We ran WC on a (001) slab of RuPt2 (space group I4/mmm) (11.7 Å thick film) (remark: doubtful: it includes the strain energy of another functional's geometry) and found that its E_surf is 1.92 J/m². When a (100) slab of Pd5In2Ge (space group Pbam) (11.2 Å thick film) is calculated with rev-vdW-DF2 (remark: doubtful: it includes the strain energy of another functional's geometry), the E_surf is 1.14 J/m². When a (100) slab of Ni3Si (space group I4/mmm) (8.7 Å thick film) is calculated with r2SCAN+rVV10, the E_surf is 2.72 J/m². When a (010) slab of InGaAsSb (space group Cm) (10.8 Å thick film) is calculated with PBEsol, the E_surf is 0.48 J/m². We ran PBEsol+D3(BJ) on a (010) slab of SrTlO2Br (space group P2_1/m) (6.5 Å thick film) (remark: doubtful: it includes the strain energy of another functional's geometry) and found that its E_surf is 0.62 J/m². We ran SG4 on a (110) slab of NiAlGe (space group F-43m) (3.9 Å thick film) (remark: doubtful: it includes the strain energy of another functional's geometry) and found that its E_surf is 1.55 J/m². When a (10-10) slab of Cs2CaCdI6 (space group P-3m1) (7.1 Å thick film) is calculated with LDA (remark: doubtful: it includes the strain energy of another functional's geometry), the E_surf is 0.12 J/m². When a (11-20) slab of Co4PdNi (space group P-6m2) (5.1 Å thick film) is calculated with WC (remark: doubtful: it includes the strain energy of another functional's geometry), the E_surf is 2.82 J/m². When a (110) slab of Cs2Pd3S4 (space group Fmmm) (10.8 Å thick film) is calculated with PBEsol, the E_surf is 0.82 J/m². When a (100) slab of YRhBi2 (space group P4/nmm) (11.3 Å thick film) is calculated with LDA (remark: doubtful: it includes the strain energy of another functional's geometry), the E_surf is 0.88 J/m². We ran PBEsol on a (10-10) slab of LaRhGa (space group P-62m) (6.1 Å thick film) and found that its E_surf is 1.21 J/m². We ran r2SCAN on a (100) slab of Mg2CuInS4 (space group I-42m) (14.0 Å thick film) and found that its E_surf is 1.24 J/m². We ran PBEsol on the (10-10) surface of TaIrCo (space group P63/mmc) (11.0 Å film) and found that its E_surf is 2.83 J/m². We ran MACE-MPA-0 (machine-learned potential) on a (001) slab of Rb2CoF4 (space group I4/mmm) (13.7 Å thick film) and found that its E_surf is 0.05 J/m². We ran LDA on a (11-20) slab of MgTi2C (space group R3m) (6.1 Å thick film) (remark: doubtful: it includes the strain energy of another functional's geometry) and found that its E_surf is 2.27 J/m². We ran HSE12s on the (001) surface of RbNaCdO2 (space group C2/c) (4.8 Å film) (remark: doubtful: it includes the strain energy of another functional's geometry) and found that its E_surf is 0.40 J/m². When a (010) slab of Ba4SbI5 (space group C2/m) (10.1 Å thick film) is calculated with r2SCAN, the E_surf is 0.33 J/m². We ran r2SCAN+rVV10 on a (001) slab of Mn2Zn5 (space group C2/c) (10.2 Å thick film) (remark: not the ground state; doubtful: it includes the strain energy of another functional's geometry) and found that its E_surf is 1.63 J/m². We ran LDA on a (101) slab of Zr4AgZn (space group P4/mmm) (9.4 Å thick film) (remark: doubtful: it includes the strain energy of another functional's geometry) and found that its E_surf is 2.02 J/m². When the (100) surface of Pb3O4 (space group Pbam) (13.6 Å film) is calculated with HSE06, the E_surf is 0.23 J/m². When the (100) surface of W5Ag3 (space group Immm) (8.3 Å film) is calculated with r2SCAN, the E_surf is 2.60 J/m². When the (100) surface of Cu2GeSe2Te (space group Imm2) (8.1 Å film) is calculated with r2SCAN, the E_surf is 0.35 J/m². When the (101) surface of CaFe2Si2 (space group I4/mmm) (7.2 Å film) is calculated with HSE12s (remark: doubtful: it includes the strain energy of another functional's geometry), the E_surf is 1.51 J/m². We ran PBEsol on a (010) slab of Sc2GaAlN4 (space group C2/m) (7.7 Å thick film) and found that its E_surf is 2.62 J/m². When a (11-20) slab of Pd5AgSn3 (space group P6_3/mcm) (7.9 Å thick film) is calculated with HSE12s (remark: doubtful: it includes the strain energy of another functional's geometry), the E_surf is 1.19 J/m². When a (110) slab of MnGa2O4 (space group C2/m) (14.3 Å thick film) is calculated with PBEsol (remark: not the ground state), the E_surf is 0.99 J/m². When the (100) surface of YbAu2Si2 (space group I4/mmm) (8.5 Å film) is calculated with MACE-MPA-0 (machine-learned potential), the E_surf is 0.91 J/m². When a (010) slab of Zr2CoNi (space group P2_1/m) (8.0 Å thick film) is calculated with EAM (force field), the E_surf is 2.00 J/m². We ran PBEsol on the (10-11) surface of Fe7Pt6 (space group R-3m) (4.1 Å film) and found that its E_surf is 2.25 J/m². We ran r2SCAN+D3(BJ) on a (100) slab of Na3VBr6 (space group C2) (6.7 Å thick film) (remark: doubtful: it includes the strain energy of another functional's geometry) and found that its E_surf is 0.25 J/m². We ran HISS on the (010) surface of Sc3NiZn2 (space group Cmmm) (13.7 Å film) (remark: doubtful: it includes the strain energy of another functional's geometry) and found that its E_surf is 1.48 J/m². We ran r2SCAN on a (11-20) slab of LaRhGe (space group P6_3/mmc) (6.4 Å thick film) and found that its E_surf is 1.34 J/m².